At the DFT-PBEsol level, ferroelectric orthorhombic (Pca2_1) ZrO2 with 3.12% uncompensated oxygen vacancies (per O site) (Zr32O62 supercell of a (001) film at -2% biaxial strain, uniform switching path through Pbcm with oxygen crossing the cation planes) (remark: not checked against measurements) shows an energy barrier for polarization reversal of 103.7 meV per formula unit, an energy of the switched state referenced to the as-built state, dopants staying on the same sites of 2.4 meV per formula unit and a Ps along c (ΔP/2) of 63.4 μC/cm².

At the DFT-PBEsol level, magnesium- and hafnium-codoped wurtzite AlN, with 8.33% and 8.33% of cation sites occupied, respectively ((0001) film, 0% biaxial strain, Al40Mg4Hf4N48 SQS cell, homogeneous polarization switching via the h-BN-like structure) (remark: not checked against measurements) shows an energy barrier for polarization reversal of 289.3 meV per formula unit, an energy of the switched state referenced to the as-built state, dopants staying on the same sites of 4.4 meV per formula unit and a Ps along c (ΔP/2) of 123.1 μC/cm².

According to r2SCAN+rVV10, ZrO2 in space group Pca2₁ (No. 29) (coherent (nucleation-free) switching through Pbcm, oxygen shifting across the cation planes, (101) film, +2% biaxial strain) (remark: not checked against measurements) has an energy barrier for polarization reversal of 162.6 meV per formula unit, a Ps along c (ΔP/2) of 70.2 μC/cm² and an out-of-plane Ps of 49.6 μC/cm².

At the DFT-PBEsol level, lithium- and gallium-codoped wurtzite ZnO, with 16.7% and 16.7% of cation sites occupied, respectively (cell relaxed to zero stress, single Zn32Li8Ga8O48 SQS, all units switched together via the layered hexagonal phase) (remark: not checked against measurements) shows an energy barrier for polarization reversal of 82.2 meV per formula unit, an energy of the switched state referenced to the as-built state, dopants staying on the same sites of 2.7 meV per formula unit and a Ps along c (ΔP/2) of 86.3 μC/cm².